[ωB97M-V//ωB97X-D3(BJ)] gas-phase abstraction MoHCp(CO)3 + CH3 → MoCp(CO)3 + CH4: Eckart-barrier tunneling enhancement factor at the highest saddle point at 100 °C = 1, Eckart-barrier tunneling enhancement factor at the highest saddle point at 200 °C = 1, Eckart-barrier tunneling enhancement factor at the highest saddle point at 300 °C = 1, Eckart-barrier tunneling enhancement factor at the highest saddle point at 400 °C = 1
[ωB97M-V//ωB97X-D3(BJ)] protolytic elimination of CH₄ from Ta(CH₃)₂Cl₂F + HF to form Ta(CH₃)Cl₂F₂ in the gas phase: Eckart-barrier tunneling enhancement factor at the highest saddle point at 100 °C = 1.3, Eckart-barrier tunneling enhancement factor at the highest saddle point at 200 °C = 1.2, Eckart-barrier tunneling enhancement factor at the highest saddle point at 300 °C = 1.1, Eckart-barrier tunneling enhancement factor at the highest saddle point at 400 °C = 1.1
[ωB97M-V//ωB97X-D3(BJ)] gas-phase ligand exchange Ni(tmeda)Cl2 + SiH2I2 → Ni(tmeda)ClI + SiH2ClI, tmeda: tetramethylethylenediamine: Eckart-barrier tunneling enhancement factor at the highest saddle point at 100 °C = 1, Eckart-barrier tunneling enhancement factor at the highest saddle point at 200 °C = 1, Eckart-barrier tunneling enhancement factor at the highest saddle point at 300 °C = 1, Eckart-barrier tunneling enhancement factor at the highest saddle point at 400 °C = 1
[ωB97M-V//ωB97X-D3(BJ)] gas-phase reaction CoCp(CO)2 + Si(OH)(OSiH3)3 → Co(OH)(CO)2 + Si(OSiH3)3(cyclo[CHCHCHCHCH]), second reactant: a molecular model of a lone silanol; surface modeled: silica (remark: another of the model's groups binds in the highest saddle, which may lie too low): κ_Eck (highest-energy TS, triplet channel, 100 °C) = 1, κ_Eck (highest-energy TS, triplet channel, 200 °C) = 1, κ_Eck (highest-energy TS, triplet channel, 300 °C) = 1, κ_Eck (highest-energy TS, triplet channel, 400 °C) = 1
[ωB97M-V//ωB97X-D3(BJ)] WCl₆ + GeH₄ → WHCl₅ + GeH₃Cl (gas-phase ligand exchange): Eckart-barrier tunneling enhancement factor at the highest saddle point at 100 °C = 1, Eckart-barrier tunneling enhancement factor at the highest saddle point at 200 °C = 1, Eckart-barrier tunneling enhancement factor at the highest saddle point at 300 °C = 1, Eckart-barrier tunneling enhancement factor at the highest saddle point at 400 °C = 1
[ωB97M-V//ωB97X-D3(BJ)] gas-phase oxidative-addition pathway from RhH(PF₃)₃ + SiH₄ to RhH₂(SiH₃)(PF₃)₃: Eckart-barrier tunneling enhancement factor at the highest saddle point at 100 °C = 1, Eckart-barrier tunneling enhancement factor at the highest saddle point at 200 °C = 1, Eckart-barrier tunneling enhancement factor at the highest saddle point at 300 °C = 1, Eckart-barrier tunneling enhancement factor at the highest saddle point at 400 °C = 1
[ωB97M-V//ωB97X-D3(BJ)] gas-phase oxidative-addition pathway from Rh(CH₂CHCH₂)(CO) + H₂S to RhH(CH₂CHCH₂)(SH)(CO): Eckart-barrier tunneling enhancement factor at the highest saddle point at 100 °C = 1, Eckart-barrier tunneling enhancement factor at the highest saddle point at 200 °C = 1, Eckart-barrier tunneling enhancement factor at the highest saddle point at 300 °C = 1, Eckart-barrier tunneling enhancement factor at the highest saddle point at 400 °C = 1
[ωB97M-V//ωB97X-D3(BJ)] gas-phase reaction SiH₃N(CH₃)₂ + CH₃CH₂OH → SiH₂(N(CH₃)₂)(OCH₂CH₃) + H₂: Eckart-barrier tunneling enhancement factor at the highest saddle point at 100 °C = 2.8, Eckart-barrier tunneling enhancement factor at the highest saddle point at 200 °C = 1.8, Eckart-barrier tunneling enhancement factor at the highest saddle point at 300 °C = 1.5, Eckart-barrier tunneling enhancement factor at the highest saddle point at 400 °C = 1.3
[ωB97M-V//ωB97X-D3(BJ)] the gas-phase protolysis TaH2Cl3 + H2 → TaH3Cl2 + HCl: Eckart-barrier tunneling enhancement factor at the highest saddle point at 100 °C = 1, Eckart-barrier tunneling enhancement factor at the highest saddle point at 200 °C = 1, Eckart-barrier tunneling enhancement factor at the highest saddle point at 300 °C = 1, Eckart-barrier tunneling enhancement factor at the highest saddle point at 400 °C = 1
[ωB97M-V//ωB97X-D3(BJ)] gas-phase oxidative-addition pathway from PtCl₂(CO)₂ + HF to PtHCl₂F(CO)₂: Eckart-barrier tunneling enhancement factor at the highest saddle point at 100 °C = 3.8, Eckart-barrier tunneling enhancement factor at the highest saddle point at 200 °C = 2.1, Eckart-barrier tunneling enhancement factor at the highest saddle point at 300 °C = 1.6, Eckart-barrier tunneling enhancement factor at the highest saddle point at 400 °C = 1.4
[ωB97M-V//ωB97X-D3(BJ)] the gas-phase ligand exchange Cu(acac)2 + Al(CH3)3 → Cu(acac)(CH3) + Al(acac)(CH3)2, acac: acetylacetonate: Eckart-barrier tunneling enhancement factor at the highest saddle point at 100 °C = 1, Eckart-barrier tunneling enhancement factor at the highest saddle point at 200 °C = 1, Eckart-barrier tunneling enhancement factor at the highest saddle point at 300 °C = 1, Eckart-barrier tunneling enhancement factor at the highest saddle point at 400 °C = 1
[ωB97M-V//ωB97X-D3(BJ)] protolytic elimination of HBr from BBr₃ + (CH₃)₃CNH₂ to form BBr₂NHC(CH₃)₃ in the gas phase: Eckart-barrier tunneling enhancement factor at the highest saddle point at 100 °C = 1, Eckart-barrier tunneling enhancement factor at the highest saddle point at 200 °C = 1, Eckart-barrier tunneling enhancement factor at the highest saddle point at 300 °C = 1, Eckart-barrier tunneling enhancement factor at the highest saddle point at 400 °C = 1
[ωB97M-V//ωB97X-D3(BJ)] gas-phase silylation Ir(hfac)(CO)2 + Si2H6 → Ir(SiH3)(CO)2 + SiH3OC(CF3)(CHC(CF3)(O)), hfac: hexafluoroacetylacetonate: Eckart-barrier tunneling enhancement factor at the highest saddle point at 100 °C = 1, Eckart-barrier tunneling enhancement factor at the highest saddle point at 200 °C = 1, Eckart-barrier tunneling enhancement factor at the highest saddle point at 300 °C = 1, Eckart-barrier tunneling enhancement factor at the highest saddle point at 400 °C = 1
[ωB97M-V//ωB97X-D3(BJ)] the gas-phase ligand exchange AlH(CH3)2 + GeH4 → AlH2(CH3) + GeH3CH3: Eckart-barrier tunneling enhancement factor at the highest saddle point at 100 °C = 1.1, Eckart-barrier tunneling enhancement factor at the highest saddle point at 200 °C = 1.1, Eckart-barrier tunneling enhancement factor at the highest saddle point at 300 °C = 1, Eckart-barrier tunneling enhancement factor at the highest saddle point at 400 °C = 1
[ωB97M-V//ωB97X-D3(BJ)] the gas-phase abstraction Si(CH3)4 + CF3 → Si(CH2)(CH3)3 + CHF3: Eckart-barrier tunneling enhancement factor at the highest saddle point at 100 °C = 8.4, Eckart-barrier tunneling enhancement factor at the highest saddle point at 200 °C = 3.7, Eckart-barrier tunneling enhancement factor at the highest saddle point at 300 °C = 2.4, Eckart-barrier tunneling enhancement factor at the highest saddle point at 400 °C = 1.9
[ωB97M-V//ωB97X-D3(BJ)] gas-phase abstraction Ru(Me-amd)2(CO)2 + CH3 → Ru(CH3NC(CH2)NCH3)(Me-amd)(CO)2 + CH4, Me-amd: N,N'-dimethylacetamidinate: Eckart-barrier tunneling enhancement factor at the highest saddle point at 100 °C = 9.6, Eckart-barrier tunneling enhancement factor at the highest saddle point at 200 °C = 3.7, Eckart-barrier tunneling enhancement factor at the highest saddle point at 300 °C = 2.4, Eckart-barrier tunneling enhancement factor at the highest saddle point at 400 °C = 1.9